We ran DD-PBE0 on V_O defect in amorphous In-Ga-Zn oxide, In/Ga/Zn = 4/1/1 (Fermi level at the conduction band edge, relative to ½O<sub>2</sub>) (remark: a learned potential made the glass; not checked against measurements) and found that its standard deviation over samples of the lowest formation energy plus long-range migration barrier (charge +2) is 0.32 eV.
We ran DD-PBE0 on V_O in a-In-Zn-O (In:Zn = 5:1) (Fermi level at the conduction band edge, relative to ½O<sub>2</sub>) (remark: a learned potential made the glass; not checked against measurements) and found that its standard deviation over samples of the lowest formation energy plus long-range migration barrier (charge +2) is 0.28 eV.
We ran DD-PBE0 on O-site vacancy in the amorphous phase of In<sub>2</sub>O<sub>3</sub> (Fermi level at the conduction band edge, relative to ½O<sub>2</sub>) (remark: a learned potential made the glass; not checked against measurements) and found that its standard deviation over samples of the lowest formation energy plus long-range migration barrier (charge +2) is 0.28 eV.
When H interstitial in an amorphous In-Zn mixed oxide (In:Zn = 2:1 by moles of metal) (Fermi level at the conduction band edge, relative to ½H<sub>2</sub>) is calculated with DD-PBE0 (remark: a learned potential made the glass; the activation energy is too high, to judge by measurements), the standard deviation over samples of the lowest formation energy plus long-range migration barrier (charge +1) is 0.08 eV.